Simulation summary

r2SCAN+D3(BJ) gives Na2Sb2SeS3 in C2/m a calculated band gap of 1.16 eV.
HSE06+D3(BJ) predicts that Zr2Hf2S5Te3 in Pm (ε = -3.6% along [001], all other strain components zero) has a calculated band gap of 0.00 eV.
Experiment gives Mo3S4 (Mo6PbS8 type, R-3) at ambient pressure a band gap of 0 eV (a metal, no gap). HSEsol gives Mo3S4 in R-3 (6 GPa) a calculated band gap of 0.00 eV.
HSE predicts that MnCaBaO4 in I4mm has a calculated band gap of 2.14 eV.